Simulation summary

Ba3Cr2O8 in R-3m by GGA-PBE (remark: doubtful) => density of states within about 0.4 eV of the Fermi energy 0.402 states/eV per atom, spin polarization near EF 99.49 %
orthorhombic Ga4NAs3 in No. 65, at a pressure of 4 GPa by LDA => density of states within about 0.2 eV of the Fermi energy 0.359 states/eV per atom